Computed values

1. nickel tungsten arsenide NiWAs2 (P63/mmc), with the lattice vectors of NiWP2: GGA-PBEsol C33 498.5 GPa, C44 225.6 GPa, Poisson's ratio (Hill) 0.323, longitudinal wave speed cL in a polycrystal 6.301 km/s, isotropic aggregate VS 3.224 km/s, elastic-constant Debye temperature TD 454.9 K
2. Mg2MnSe3 (Imm2), spins parallel: HSE06 net magnetic moment μ 0.83 μB per atom